First-principles data

CoAu₂F₈ (space group P2₁/c) / PBE+U / net moment: 0.00 μB per atom
CaSrSn₂O₆ (space group Fm3̄m) / MACE-MPA-0 (machine-learned potential) / longitudinal speed of sound in a polycrystal: 6.793 km/s / transverse speed of sound in a polycrystal: 3.887 km/s / elastic Debye temperature: 537.8 K
Ta5NbN6 (space group Imm2) / DFT-PBE / longest distance from Nb to its first shell of neighbours: 2.062 Å
CaHgGeSe3 (space group P-6) / DFT-PBE / mean electron mass: 1.53 electron masses
Na3Li2CoO4 (space group Pmn21) / DFT-r2SCAN / largest spin moment on one atom: 2.900 μB
VNbC2 (space group P-6m2) / PET-OMat-S (machine-learned potential) (remark: without LO-TO splitting) / top optical phonon: 672 cm⁻¹
PbHgZn₂Te₄ (space group Cm), in the CdHgZn₂Te₄ lattice / DFT-PBE / mean distance to the nearest neighbour: 2.702 Å / mean distance from the Pb site to its 4 nearest neighbours: 3.026 Å
Ba₂ZrTiO₆ (space group Amm2), -1.5% (001) biaxial strain / rev-vdW-DF2 / mean electron mass: 0.64 electron masses
HfZrTi₂O₈ (space group Cmm2) / DFT-PBE / calculated band gap: 2.29 eV
CuPt-ordered In₂AsSb / PET-MAD-S 1.6 (machine-learned potential) / energy of formation: -0.28 eV per atom
W₃GeSi₅ (space group Cm) / DFT-PBE / volume: 14.0 Å³ per atom
Tl₂NiGaF₇ (space group Imma) / PBE+U / largest spin moment on one atom: 1.850 μB
SrTaNO₂ (space group C2/m) / DFT-PBEsol / volume: 13.0 Å³ per atom
A15 Nb₃Al, +1% equibiaxial strain in (110), other strain components zero / DFT-r2SCAN (remark: doubtful) / energy relative to the unstrained cell: 1.492 meV/atom
Ga2Al2PAs3 (space group Cm) / GFN1-xTB (tight binding) / volume: 22.5 Å³ per atom
Co4InAl (space group P-6m2) / PET-OMat-S (machine-learned potential) (remark: without LO-TO splitting) / top optical phonon: 306 cm⁻¹